Crystal  Symmetry  System  Theory  Remark  Result  measured
Ti(0001) with 0.8 F/nm² on the terrace  -  etch step *TiF + *F → TiF2(g) (the Ti is an adatom, and takes F from the terrace), 1.19 nm^2 surface supercell  transition-state theory on rev-vdW-DF2//r2SCAN+rVV10  not checked against measurements; a higher saddle may lie on the way; its electronic state is in doubt; r2SCAN+rVV10's magnetism here may be an artefact; the products lie above the transition state  log10 of the first-order rate constant k (s⁻¹) for crossing the barrier at 25 °C 1.9; log10 of the first-order rate constant k (s⁻¹) for crossing the barrier at 250 °C 6.7; log10 of the first-order rate constant k (s⁻¹) for crossing the barrier at 600 °C 9.3  -
Al–Fe pair (neutral atoms, isolated)  -  lowest-energy electronic solution found, vs. two non-interacting atoms  scalar-relativistic ωB97M-V  not checked against measurements  two-body interaction energy at 1 Å separation 56.69 eV; two-body interaction energy at 1.1 Å separation 35.83 eV; two-body interaction energy at 1.2 Å separation 22.82 eV; two-body interaction energy at 1.3 Å separation 14.83 eV; two-body interaction energy at 1.4 Å separation 9.741 eV; two-body interaction energy at 1.5 Å separation 6.178 eV  -
gaseous TeBr(NH2)⁺  -  doublet, cation of: amidobromotellurium  ωB97X-D3(BJ)  -  Hirshfeld partial charge on tellurium 0.72 e; Hirshfeld partial charge on bromine 0.12 e; net Hirshfeld charge on the amido (NH2) group 0.16 e; Hirshfeld spin population ρ_spin(Te) 0.64; Hirshfeld spin population ρ_spin(Br) 0.09; net spin population on the amido moiety in the Hirshfeld scheme 0.28  -
gaseous FeCl  -  name: iron monochloride  binary-encounter-Bethe (BEB) theory on Hartree-Fock orbitals with an ωB97M-V threshold  not checked against measurements; Hartree-Fock's electronic state may differ from DFT's; a ground state's spin is unsure  total electron impact ionisation cross-section at 8 eV 0.00710 Å²; total electron impact ionisation cross-section at 10 eV 0.365 Å²; total electron impact ionisation cross-section at 12 eV 0.748 Å²; total electron impact ionisation cross-section at 15 eV 1.91 Å²; total electron impact ionisation cross-section at 20 eV 3.55 Å²; total electron impact ionisation cross-section at 30 eV 5.50 Å²  -
substitutional nitrogen impurity (N_O) in amorphous In-Ga-Zn-O of composition In:Ga:Zn = 5:1:6  -  on the oxygen site formerly bound to zinc at 2.02 and 2.24 Å and to indium at 2.14 and 2.36 Å  HSE06 hybrid DFT  a learned potential made the glass; not checked against measurements, and a related check on crystals missed; one site in one model  (+/-) defect level above the top of the valence band 1.98 eV  -
corundum (Al2O3)  -  bromine at an interstitial site (Br_{i}), ground-state configuration along the migration path  DFT (PBEsol)  not checked against measurements  P_min (q = -1, EF at VBM), lowest principal value of the elastic dipole tensor Pij (P > 0 for expansion) 24.9 eV; second-largest principal value of the elastic dipole tensor Pij at q = -1 with the Fermi level at the valence band edge (positive sign for expansion) 41.5 eV; maximum eigenvalue of the elastic dipole tensor Pij for q = -1 and EF = E_VBM (positive = expansive) 55.4 eV  -
amorphous InGaZnO_x (In/Ga/Zn molar ratio 1/3/2)  -  In atom (with a share of the trapped electrons; neighbours O at 2.21, 2.28 and 2.37 Å; nearest metal Zn at 3.04 Å; 4.13 Å from the defect) at interstitial H (charge -1; as a hydroxyl; nearest metals Ga at 2.4 Å, Zn at 2.6 Å, In at 3.0 Å, Ga at 3.1 Å and Zn at 3.3 Å)  r2SCAN meta-GGA  such values missed their lab check, which had only other elements; a learned potential made the glass; metals trap two of the electrons, and in HSE06 such forms are almost never as stable as charge +1; includes a lasting rearrangement of the glass  nuclear quadrupole interaction constant C_Q(¹¹⁵In) -299 MHz; electric-field-gradient (EFG) asymmetry η 0.64  -
one Ti atom on free-standing monolayer 1H-TaS2 with O in place of one S of the upper face  -  where it lands from below  rev-vdW-DF2  the same calculation in r2SCAN+rVV10 missed its lab check  signed height from the midplane of the layer, positive above -2.27 Å  -
Ca-doped rutile TiO2 with 2 Ca replacing Ti and 2 O vacancies per 8 formula units  -  lowest arrangement found, stress-free, space group Ima2, the ideal rutile cell's axes a ≤ b, single domain at 0 K and fixed strain  r2SCAN+rVV10 with PBEsol's Born charges and ε∞  this method missed its lab check; the rutile cell is probably only metastable; the rutile cell is partly reconstructed; undoped rutile TiO2 comes out much too soft  mean zero-frequency dielectric permittivity ε(0) 23.4; zero-frequency relative permittivity along a 19.9; static dielectric constant along b 19.9; static permittivity εc 30.5  -
ZnInGaO4  R3m  fluorine at an interstitial site (F_{i}), ordered cell, q = -1, no phonon-electron scattering, n_def = 1e20 cm⁻³, isotropic average  HSE06 (partly with r2SCAN force constants) + T-matrix and Boltzmann transport  the same calculation in r2SCAN missed its lab check on dopants that give free carriers; the defect's scattering is probably a little low; the real, disordered material conducts heat much less well  κ_lat at 300 K with defect-induced IFC changes alone (defect mass set to zero) 22.2 W/(m K)  -
zircon-type HfSiO4  -  lanthanum substitutional on hafnium (LaHf), lowest formation energy configuration for each q  HSE06 hybrid DFT  the supercell may bias an open shell's anisotropy; not checked against measurements  P_min (q = +1, EF at VBM), lowest principal value of the elastic dipole tensor Pij (P > 0 for expansion) 25.1 eV; second-largest principal value of the elastic dipole tensor Pij at q = +1 with the Fermi level at the valence band edge (positive sign for expansion) 25.8 eV; maximum eigenvalue of the elastic dipole tensor Pij for q = +1 and EF = E_VBM (positive = expansive) 36.6 eV  -
gas-phase dissociative electron attachment e⁻ + MoOCl(NEtMe) → MoO(NEtMe) + Cl⁻  -  -  r2SCAN-D4//ωB97X-D3(BJ)  not checked against measurements; a ground state's spin is unsure  thermodynamic threshold energy at 0 K 0.89 eV  -
Mo(NH2)F5* + H* → Mo(NH2)F4* + HF* on the Mo/N-terminated β-Mo2N(001) surface  -  -  optB88-vdW//rev-vdW-DF2  the same calculation in rev-vdW-DF2 missed its lab check  ETS − EIS, with the reactants adsorbed separately as the initial state 1.14 eV  -
gas-phase dissociative ionization e⁻ + GaCpMe → GaCp⁺ + CH3 + 2 e⁻  -  -  ωB97M-V//ωB97X-D3(BJ)  not checked against measurements  thermodynamic threshold energy at 0 K 8.39 eV  -
SiC  P63mc  In on Si's site at the Si core of the basal 30° Shockley partial, 4H polytype, Burgers vector 1/3⟨1-100⟩, line along ⟨11-20⟩, glide plane (0001), core structure: glide set, with its core atoms paired along the line, one defect per 12.3 Å of line  HSE06 on r2SCAN geometries  the same calculation in r2SCAN missed its lab check in Si  Eb to the dislocation (q = -1, Eb > 0 attractive) 0.74 eV  -
gas-phase reaction Ag(hfac)(PH3) → Ag(hfac) + PH3  -  hfac: hexafluoroacetylacetonato  a collision-limit estimate on r2SCAN-D4//PBE0-D3(BJ)  not checked against measurements  upper-bound log10 k(p→∞) at 200 °C, with k in s⁻¹ 1.1; upper-bound log10 k(p→∞) at 300 °C, with k in s⁻¹ 3.8; upper-bound log10 k(p→∞) at 400 °C, with k in s⁻¹ 5.7  -
SrHfO3-based perovskite alloy with 1 Mg on the Hf sublattice and 2 La on the Sr sublattice per 8 formula units  -  most stable configuration found, fully relaxed, P1 symmetry, pseudocubic a ≤ b ≤ c  PBEsol on r2SCAN+rVV10 geometries  not checked against measurements  average hafnium Born charge along a 5.49 e; site-averaged b-axis Born effective charge of hafnium 5.53 e; average c-axis Born charge of hafnium 5.49 e; average magnesium Born charge along a 2.36 e; site-averaged b-axis Born effective charge of magnesium 2.26 e; average c-axis Born charge of magnesium 2.34 e  -
B-Nb2O5  -  -  optB88-vdW//rev-vdW-DF2  has imaginary modes; on a k-mesh that can miss the band edges  calculated band gap Eg 2.6 eV  Nb2O5 (phase not stated): band gap 3.49 eV
Ir(111) with adsorbed N(CH3)2  -  -  rev-vdW-DF2  this method missed its lab check  E_f [CH4(g)/NH3(g)/H2(g) reference] 1.17 eV  -
2H-MoS2  -  tin substitutional on sulfur (SnS)  G0W0 from r2SCAN + r2SCAN+rVV10 relaxation energies  not converged with the cell's size; not checked against measurements  (-/2-) defect level above the top of the valence band 1.07 eV  -
amorphous InGaZnO_x (In/Ga/Zn molar ratio 1/1/4)  -  O atom (bonded to 1 Ga and 3 Zn at 1.86 to 2.06 Å), quenched, defect-free, sample ID 4  r2SCAN with semicore states  such values missed their lab check; a learned potential made the glass  ¹⁷O quadrupole coupling constant (C_Q) -2.51 MHz  -
bare Cu(111) substrate  -  ordered monolayer of the thiol C11H22S (R-SH → RS* + ½ H2, R = undec-10-enyl), 5.21 molecules/nm², 2 per cell  optB88-vdW on rev-vdW-DF2 geometries  not checked against measurements; without the metal adatoms that real thiolates bind  monolayer formation energy per molecule from the uncoated substrate and the vapor (negative values favorable) -2.27 eV  -
Si(100)-(2×1) with the dangling bond of every dimer atom saturated by one F  -  Al atom (in CH3AlCl; bonded to C and Cl, and to 2 F of the surface) of reacted AlMe2Cl (split into CH3AlClF (with F from the slab, on F) and CH3 (on Si)), at a coverage of 0.85/nm²  PBEsol ΔSCF on r2SCAN+rVV10 geometries  not checked against measurements; other products may be lower  Al 2p3/2 XPS chemical shift vs. gas-phase Al(CH3)2Cl (its Al bonded to 2 C and Cl) 0.23 eV  -
outward N diffusion at Mo(110)  -  adsorbed nitrogen at 10.7 atoms per nm² (6 per cell), only the most loosely bound atom below the surface, moving from its most favorable site between 2.15 and 4.3 Å deep to the most favorable one at most 2.15 Å deep  BEEF-vdW on rescaled rev-vdW-DF2 geometries  not checked against measurements; a whole plane shifted sideways, so it may depend on the slab's size  overall barrier height excluding zero-point energy 0.94 eV  -
an isolated pair of neutral F and Sn atoms  -  lowest electronic state found, classical scattering by the repulsive part of the potential, by centre-of-mass energy  scalar-relativistic PBE0  not checked against measurements  MTCS at 100 eV 3.23 Å²; MTCS at 300 eV 1.92 Å²; MTCS at 1000 eV 0.946 Å²; MTCS at 3000 eV 0.439 Å²  -
clean (100)-oriented TiN surface  -  reaction SiMe2Cl2 → SiMe2Cl* + Cl* (SiMe2Cl2 = dichlorodimethylsilane), simulation cell cross-section 1.16 nm²  r2SCAN+rVV10  this method missed its lab check on barriers; a lower path may exist  ETS − EIS, with the adsorbed state as initial state (IS) 0.21 eV; transition-state energy referenced to the reactants at infinite separation -1.40 eV  -
B–K pair (neutral atoms, isolated)  -  lowest-energy electronic solution found, vs. two non-interacting atoms  scalar-relativistic LDA  not checked against measurements  two-body interaction energy at 0.07 Å separation 12155.3 eV; two-body interaction energy at 0.1 Å separation 7198.8 eV; two-body interaction energy at 0.125 Å separation 5072.2 eV; two-body interaction energy at 0.15 Å separation 3764.9 eV; two-body interaction energy at 0.2 Å separation 2281.3 eV; two-body interaction energy at 0.25 Å separation 1474.0 eV  -
gas-phase reaction Pt(MeCp)Me3 → PtMe3 + MeCp  -  -  a collision-limit estimate on r2SCAN-D4//PBE0-D3(BJ)  not checked against measurements  upper-bound log10 k(p→∞) at 200 °C, with k in s⁻¹ -9.3; upper-bound log10 k(p→∞) at 300 °C, with k in s⁻¹ -4.0; upper-bound log10 k(p→∞) at 400 °C, with k in s⁻¹ -0.3  -
substrate-free GeO2 film (tetragonal rutile, P42/mnm) with (110) orientation and 4 layers of cations  -  2×1 supercell, 1 NH3 adsorbed on each surface per 36 Å² cell  r2SCAN on r2SCAN+rVV10 geometries  not checked against measurements; sensitive to the arrangement of H  absolute difference in E_vac between the top and bottom surfaces 0.00 eV  -
amorphous InGaZnO_x (In/Ga/Zn molar ratio 1/2/1)  -  nearest metal to an H on metal at interstitial H (charge -1)  r2SCAN meta-GGA  such values missed their lab check; a learned potential made the glass; most sites include a lasting rearrangement of the glass; most sites probably have a lower form  largest absolute ⁷¹Ga NQCC (C_Q) across 5 sites where that atom is Ga 26.8 MHz; ⁷¹Ga NMR C_Q magnitude spread (1σ, 5 sites where that atom is Ga) 6.9 MHz  -
dried amorphous SiO2, with strained, exposed Si and 1.4 free OH per nm²  -  F atom (bonded to Hf; one of 3 alike) of intact adsorbed HfF4, coverage 0.69 per nm²  r2SCAN ΔSCF on r2SCAN+rVV10 geometries  not checked against measurements; one small patch, and a learned potential made the glass; the surface is metastable, as it has a lower form; partly dissociated, with a bond stretched by over 18%; at best metastable, as a reacted form is lower  F 1s XPS chemical shift referenced to the F atom bonded to Hf in the free HfF4 molecule -1.69 eV; initial-state contribution to the fluorine 1s chemical shift from fluorine bonded to hafnium in HfF4 vapour -0.59 eV; F 1s BE shift due to final-state effects, referenced to F bound to Hf in HfF4 vapor -1.10 eV  -
amorphous InGaZnO_x (In/Ga/Zn molar ratio 3/1/2)  -  O atom (bonded to 3 In and 1 Zn at 2.06 to 2.17 Å), quenched, defect-free, sample ID 6  r2SCAN with semicore states  such values missed their lab check; a learned potential made the glass  ¹⁷O quadrupole coupling constant (C_Q) 1.23 MHz  -